DFT results

At the r2SCAN level, a neutral F monovacancy (V_F) in AgAuF4 (silver tetrafluoroaurate) in No. 140 (24-atom cell, from the pure elements) shows a formation energy E_f of 3.04 eV. At the PBE level, Ta substituting for Ti (Ta_Ti) (site 1 of 2) in O8Ti3W in No. 65 (1 in 6) shows a D(E) averaged from about 0.4 eV below to about 0.4 eV above E_F of 0.513 states/eV per atom. At the r2SCAN level, MoWSi4 in Cmmm shows a computed energy gap of 0.00 eV. According to HSE06, RbNaTiF6 in F-43m has a computed energy gap of 6.95 eV. According to PBE, a (001) film of Pd (palladium) (about 10 Å thick, with Pt for the outermost Pd) has an average nearest-neighbor distance of 2.762 Å, a thickness between the outermost atoms of 7.782 Å and a substituent–host nearest-neighbor distance in the film of 2.756 Å. At the LDA level, a neutral As-on-Bi antisite (As_Bi) in AsBiGaIn in No. 160 (28-atom cell, from the pure elements) (remark: doubtful: it includes the strain energy of another functional's geometry) shows a formation energy E_f of -0.18 eV. According to MACE-MPA-0 (machine-learned potential), Mg5S2Se3TeZn in No. 6 has a volume of 26.4 Å³/atom. According to PBEsol, In3Ga2As4Sb in Imm2 has a formation energy per atom of -0.18 eV/atom.